First-principles data

Crystal  Space group  Theory  Remark  Result
Al7P2NSb4  R3m  DFT (PBEsol)  -  electronic density of states near the Fermi level (within about 0.4 eV) 0.131 states/eV per atom
hexagonal close-packed nickel  -  r2SCAN meta-GGA  doubtful  ⟨vF⟩ 2.565 10⁵ m/s
tetragonal YIn2AlSb4  I4/mmm  DFT (PBEsol)  -  calculated energy band gap 0.0 eV
Ta7Ru  Im-3m  PET-OMat-S (machine-learned potential)  -  Voigt–Reuss–Hill shear modulus 47.61 GPa; aggregate Young's modulus Y (VRH) 132.4 GPa; elastic constant C11 279.8 GPa; elastic constant C12 163.3 GPa; elastic constant C44 41.59 GPa; Poisson's ratio (Voigt–Reuss–Hill average) 0.391